- Tl2RuCl6 [I4/mmm]: r²SCAN+rVV10 bulk modulus divided by modulus of rigidity 2.21, longitudinal sound velocity vL 2.74 km s⁻¹, shear wave velocity 1.46 km s⁻¹, average speed of sound 1.63 km s⁻¹, θ_Debye 166 K, κ_min 0.37 W m-1 K-1
- PtYP [P6_3/mmc]: DFT (r2SCAN) bulk modulus divided by modulus of rigidity 2.59, longitudinal sound velocity vL 4.76 km s⁻¹, shear wave velocity 2.40 km s⁻¹, average speed of sound 2.69 km s⁻¹, θ_Debye 300 K, κ_min 0.75 W m-1 K-1